Simulation summary

rhombohedral BaSrF₂ (barium strontium fluoride) in R3̄m, -1.5% biaxial strain in the (0001) plane by r2SCAN+SOC → N(E) within ~0.2 eV of EF 0.258 states/eV per atom, average vF 2.667 10⁵ m/s, E(ε) − E(0) 2.955 meV per atom, average in-plane stress (tensile positive) -1.134 GPa
orthorhombic LaLuS₃ (lanthanum lutetium sulfide) in Cmcm by PBEsol → compression modulus 81 GPa
ZrSn5N8 in R-3m by r²SCAN → theoretical electronic band gap 1.1 eV
tetragonal Sc₂NbZn intermetallic in P4/mmm, on the lattice of Sc2ZrZn by r2SCAN+rVV10 → theoretical electronic band gap 0.0 eV